First-principles data

1. In3GaAsPSb2 (Cm): HISS atomic volume 29 Å³ per atom
2. Cr1 Cu3 (Fm-3m): MACE-MPA-0 (machine-learned potential) (remark: not the ground state) heat of formation 0.2 eV/atom
3. Au1 Pt2 Zn3 (P4/mmm), at p = 1.5 GPa: r²SCAN atomic volume 15 Å³ per atom
4. ordered Sn0.5Ge0.4Si0.1 (Imm2): PBEsol heat of formation 0.1 eV/atom
5. Cd4 Mg2 S1 Se4 Te1 (C2/m), -1.5% isotropic strain within the (001) plane: N12 atomic volume 22 Å³ per atom
6. TaRuRhGa (F-43m): HISS lowest zone-center optical phonon frequency (negative if imaginary) 139.2 cm^-1
7. Au2 La1 Sn2 (I4/mmm), constrained to the LaAu2Ge2 lattice: WC N(E) within ~0.2 eV of E_F 0.277 states/eV per atom
8. ordered Ta0.75Nb0.25 (Cmcm): PBEsol heat of formation 0.0 eV/atom